ωB97M-V//ωB97X-D3(BJ) gives the gas-phase dissociative electron attachment e⁻ + AlH2(OMe) → AlH2⁻ + OCH3 (remark: not checked against measurements) a thermochemical onset at 0 K of 3.85 eV.

r²SCAN+rVV10//rev-vdW-DF2 predicts that Si₂Cl₆* dissociation to 2 SiCl₃* on the Si termination of NiSi₂(111) (remark: not checked against measurements) has a reaction energy E_rxn, non-interacting separate adsorbates of -1.57 eV.

ωB97X-D3(BJ) predicts that gaseous B(CH2SiMe3)Cl2 (name: dichloro(trimethylsilylmethyl)borane) has a zero-point energy of 3.983 eV.

HSE06 predicts that interstitial H near the interface of nitrided SiO2 on 4H-SiC(11-20) (1.5 Å into the 4H-SiC from interface 2, bonded to 1 N at charge +1, bonded to 2 Si at charge -1, Fermi level at the VBM of 4H-SiC, against H2 molecules) (remark: one site in one model; not checked against measurements) has an E_form(q = +1) of 0.14 eV and an E_form(q = 0) of 2.23 eV.

PW6B95-D3(BJ)//ωB97X-D3(BJ) gives the gas-phase reaction Hf(CH3O)3Cp + Si(NH2)4 → Hf(CH3O)2(NH2)Cp + Si(NH2)3(OCH3) (second reactant: a molecular model of an amino group; surface modeled: silicon nitride) (remark: not checked against measurements; another of the model's groups binds in the highest saddle, which may lie too low) a H(TS) − ΣH(isolated starting reactants) at 298 K for step 2 of 2 on the singlet path of -20.1 kJ/mol.

r²SCAN-D4//ωB97X-D3(BJ) gives gaseous C2HF5 (name: pentafluoroethane) (remark: this method's mean absolute error is over its lab check's limit) an ionization energy without geometry relaxation of 12.65 eV.

HSE06-D3(BJ)//r²SCAN+rVV10 gives the etch step (*Si)2CCl2 + HCl(g) → (*Si)CHCl2 + *SiCl (HCl breaking the C-Si back bond; once the site has reacted with 1 Cl2; C in place of the reacting Si atom) on dimerized Si(100)-(2×1) with one terminal Si-Cl bond per dimer atom (in-plane cell area of 1.18 nm²) (remark: r2SCAN+rVV10 missed its lab check on barriers; a lower path may exist; includes the strain of a crowded layer) an activation barrier relative to the adsorbed reactants of 2.29 eV, an E_TS (relative to separated reactants) of 2.12 eV, a reverse barrier of 2.80 eV and an overall reaction barrier, taken as the greatest climb from any state to one after it of 2.29 eV.

rev-vdW-DF2 gives atomic Cl coadsorbed with 16.2 preadsorbed Si atoms per nm² on Mo(321) (A = 1.11 nm²) (remark: this method missed its lab check on clean surfaces; the surface itself rearranges) an adsorption energy E_ads (negative = bound) of -3.50 eV and a coverage-induced change in adsorption energy from the clean surface (positive if weaker) of 1.20 eV.

LAK on r²SCAN geometries gives a Zn atom (bonded to 4 O; 3.33 Å from the defect) at interstitial H (charge -1; as H on metal; nearest metals Zn at 1.7 Å, In at 1.8 Å, In at 2.7 Å, Zn at 3.3 Å and In at 3.4 Å) in amorphous 1:3:6 indium-gallium-zinc oxide (remark: such values missed their lab check; a learned potential made the glass; usually not the lowest form at this charge) a nuclear quadrupole coupling constant C_Q of ⁶⁷Zn of 32.4 MHz.

RPBE//rev-vdW-DF2 predicts that the CH₃CH* + O* → CH₃C* + OH* step on the (0001) surface of Ru (remark: not checked against measurements) has a reaction energy E_rxn, non-interacting separate adsorbates of -0.02 eV.

r2SCAN predicts that Pd₅Al₃ [Pbam] (r2SCAN-relaxed structure, c < a < b) has an a-axis ρ₀λ figure of merit in the constant-mean-free-path approximation of 20.2 ×10⁻¹⁶ Ω m², a (ρ₀λ)_b, constant mean free path of 17.8 ×10⁻¹⁶ Ω m², a product of bulk resistivity and electron mean free path for current along c, with constant mean free path of 15.1 ×10⁻¹⁶ Ω m² and a ratio λ/⟨σ⟩ of mean free path to direction-averaged conductivity (constant λ) of 17.4 ×10⁻¹⁶ Ω m².

transition-state theory on r²SCAN+rVV10 predicts that the reaction Zr-O + H2O → Zr-OH + H-O of one molecule with one Zr-O bond in ZrO₂ (amorphous) (scission of a representative 2.05 Å bond, with 7 O around the attacked zirconium and 3 Zr around the leaving oxygen, whose other bonds lie 98° and 140° from it) (remark: not checked against measurements; a learned potential made the glass; other bonds change too; may be several orders of magnitude too high; the search is unsure in glasses with a metal; the attacked bond doesn't fully break; no tunnelling or back reaction) has a log10 of the reaction rate constant k in s⁻¹ at 25 °C, starting from the molecular precursor state beside the bond of 11.4 and a log10 per-bond rate (s⁻¹, equilibrated with 1 bar of gas, 25 °C) of -22.8.